Calculated properties

With HISS, we obtain for La on Si's site near the interface of SiO2 on the polar faces of 4H-SiC (0.9 Å into the 4H-SiC from interface 2, the C face, (000-1), of 4H-SiC against SiO2, at a site bonded to 4 C) (remark: one site in one model; includes a wider rearrangement of the stack) an effective Hubbard correlation energy U of the defect at charge 0 of 1.27 eV.